Calculated properties

r²SCAN gives Sn₅SiP₆ (space group Cm, No. 8) (remark: doubtful: it includes the strain energy of another functional's geometry) a mixing enthalpy with respect to R3m SnP and R3m SiP of 19.83 meV/atom. SevenNet-0 (machine-learned potential) gives SnSi2P3 (space group P1) (remark: doubtful: it includes the strain energy of another functional's geometry) a mixing enthalpy with respect to R3m SnP and R3m SiP of 35.77 meV/atom.